First-principles data

rhombohedral BS, temperature: 300, carriers: holes, doping: 19 by r2SCAN's bands with HSE06's correction to the gap (without spin-orbit coupling) → calculated band gap of the band structure used 2.95 eV